Computed values

| Compound | Case | Theory | Remark | Electronic reaction energy [eV] | Reaction free energy with each gas at 1 bar (200 °C) [eV] | Reaction free energy with each gas at 1 bar (300 °C) [eV] | Reaction free energy with each gas at 1 bar (400 °C) [eV] |
|---|---|---|---|---|---|---|---|
| the reaction Mo((CH3)3CN)2(N(CH3)2)2(g) + 16/3 O3(g) → Mo(s) + 12 CO(g) + 15 H2(g) + 4 NO(g) | - | optB88-vdW//rev-vdW-DF2 | this method missed its lab check, putting depositions too far uphill | -7.59 | -27.60 | -31.02 | -34.45 |
| conversion of one RuCl4(g) with 4 Al(CH3)3(g) to Ru(s), releasing 4 Al(CH3)2Cl(g) and 4 CH3(g) | - | RPBE//rev-vdW-DF2 | this method missed its lab check, putting depositions too far uphill | 0.34 | -1.97 | -2.38 | -2.79 |
| reaction Rh(C2H4)2(acac)(g) + 7 HCOOH(g) → Rh(s) + 16 CO(g) + 29/2 H2(g) | acac: acetylacetonate | rev-vdW-DF2 | this method missed its lab check, putting depositions too far uphill | 20.16 | 1.69 | -1.38 | -4.48 |
| process IrH(PF3)4(gas) + 1/4 HCHO(gas) → Ir(solid) + 4 PF3(gas) + 1/4 CH4(gas) + 1/4 H2O(gas) | - | RPBE//rev-vdW-DF2 | this method missed its lab check, putting depositions too far uphill | 1.13 | -1.52 | -2.03 | -2.53 |